pristine rhodium (111) substrate, surface Rh atom (bonded to 9 Rh, and to Cl and Ta of the adsorbate; 0.2 Å above the adsorbate-free surface's top heavy atom; one of 2 alike) beside intact adsorbed TaCl5, coverage 1.01 × 10¹⁴ cm⁻² | r2SCAN+rVV10 | length of the shortest rhodium–rhodium bond: 2.66 Å | longest Rh–Rh bond length: 2.82 Å | Rh–Cl bond length to the adsorbate: 2.39 Å | Rh–Ta bond length to the adsorbate: 2.79 Å